crystal & case & functional & remark & result \\
\hline
β-Si3N4(0001) with 6.0 NH2 and 6.0 NH per nm² & Si atom (in H8NSi3; bonded to 3 H and N; one of 2 alike) of the adsorbed product of the step N-H* + SiH3(NSi2H6) → N-SiH2(NSi2H6)* + H2, coverage 0.67 per nm² & r²SCAN+rVV10 & the product may have lower forms & minimum bond distance r_min(Si–H) 1.48 Å; longest Si–H bond 1.49 Å; Si-N bond distance 1.73 Å; vertical offset Δz from the highest non-H atom of the pre-adsorption surface 3.0 Å \\
dried a-SiO2 slab with a free OH coverage of 1.4 nm⁻² and strained Si exposed at the surface & Si atom (bonded to 2 H and 2 N) of intact adsorbed SiH2(NEt2)2, coverage 0.69 per nm² & r²SCAN+rVV10 & one small patch, and a learned potential made the glass; the surface is metastable, as it has a lower form; at best metastable, as a reacted form is lower & minimum bond distance r_min(Si–H) 1.47 Å; longest Si–H bond 1.48 Å; minimum bond distance r_min(Si–N) 1.70 Å; longest Si–N bond 1.86 Å; vertical offset Δz from the highest non-H atom of the pre-adsorption surface 0.1 Å \\
bare β-Ga2O3(010) & Si atom (in SiH2; bonded to 2 H, and to 2 O of the surface) of reacted SiH2I2 (split into SiH2 (on O) and 2 × I (on Ga)), coverage 0.73 per nm² & r²SCAN+rVV10 & the surface is metastable, as it has a lower form; other products may be lower & minimum bond distance r_min(Si–H) 1.47 Å; longest Si–H bond 1.55 Å; min. Si-O bond length (to surface) 1.60 Å; d_max(Si–O) to the surface 1.66 Å; vertical offset Δz from the highest non-H atom of the pre-adsorption surface 1.1 Å \\
bare Ta(110) & Si atom (in ClH2Si; bonded to 2 H and Cl, and to 3 Ta of the surface) of the adsorbed product of the step SiH2Cl2 → SiH2Cl* + Cl*, coverage 0.81 per nm² & r²SCAN+rVV10 & the product may have lower forms & minimum bond distance r_min(Si–H) 1.65 Å; longest Si–H bond 1.68 Å; Si-Cl bond distance 2.05 Å; min. Si-Ta bond length (to surface) 2.56 Å; d_max(Si–Ta) to the surface 2.67 Å; vertical offset Δz from the highest non-H atom of the pre-adsorption surface 1.9 Å \\
pristine Co(0001) & Si atom (in SiH2; bonded to 2 H, and to 3 Co of the surface) of the adsorbed product of the step SiH2Cl* → SiH2* + Cl* (earlier: SiH2Cl2 dissociates at its bond to Cl), coverage 1.19 per nm² & r²SCAN+rVV10 & the product may have lower forms & minimum bond distance r_min(Si–H) 1.49 Å; longest Si–H bond 1.67 Å; min. Si-Co bond length (to surface) 2.24 Å; d_max(Si–Co) to the surface 2.25 Å; vertical offset Δz from the highest non-H atom of the pre-adsorption surface 1.7 Å \\